DFT results

Ni2Zr3HfGe2Si2 (space group Cm, #8), biaxially strained by -1.5% in the (010) plane by DFT (r2SCAN) (remark: doubtful: the average over energy may be far from the value at the Fermi level itself, and can even change the other way) -> electronic DOS in a window of about ±0.2 eV centered on the Fermi energy 0.508 states/eV per atom
ZnLaCa (space group I4mm, #107), uniaxial strain ε = -1.6% along [100] by TM -> electronic DOS in a window of about ±0.2 eV centered on the Fermi energy 0.915 states/eV per atom, average band velocity magnitude at E_F 2.652 10⁵ m/s
AuW4GeC2 (space group P-6m2, #187), keeping the Cr4AuGeC2 lattice by PBEsol+SOC -> electronic DOS in a window of about ±0.2 eV centered on the Fermi energy 0.550 states/eV per atom
Ni7W (space group Fm-3m, #225), uniaxial strain ∥ [111]: +2.4%, transverse dimensions constant by hybrid DFT (HSE06) -> electronic DOS in a window of about ±0.2 eV centered on the Fermi energy 0.303 states/eV per atom, spin polarization near the Fermi level -51.49 %
Pd3Cu2In2 (space group R-3m), +1% biaxial strain in the (0001) plane, other dimensions held by HSEsol -> electronic DOS in a window of about ±0.2 eV centered on the Fermi energy 0.284 states/eV per atom, strain-induced change in total energy 3.078 meV/atom, average in-plane normal stress (+ tensile, − compressive) 3.080 GPa
GaIn2Te2S (space group P4mm, #99), under 3 GPa by rev-vdW-DF2 -> electronic DOS in a window of about ±0.2 eV centered on the Fermi energy 0.387 states/eV per atom
Al5Ru2Ti (space group Pmmm, #47) by rMS-RPBEl -> electronic DOS in a window of about ±0.2 eV centered on the Fermi energy 0.310 states/eV per atom
AuNi2Zr5 (space group P-4m2, #115) by DFT (r2SCAN) -> electronic DOS in a window of about ±0.2 eV centered on the Fermi energy 0.746 states/eV per atom
Co2NbTa (space group P2_1/m, #11) by DFT (PBEsol) -> electronic DOS in a window of about ±0.2 eV centered on the Fermi energy 0.612 states/eV per atom
MoVNb3C5 (space group Cm, #8) by MS0 -> electronic DOS in a window of about ±0.2 eV centered on the Fermi energy 0.436 states/eV per atom
Cd3Mg2Ba (space group P4/mmm, #123) by MVS -> electronic DOS in a window of about ±0.2 eV centered on the Fermi energy 0.455 states/eV per atom
TiZrHf2N4 (space group C2/m, #12), +3% biaxial strain parallel to (100), zero out-of-plane strain by SCAN -> electronic DOS in a window of about ±0.2 eV centered on the Fermi energy 0.389 states/eV per atom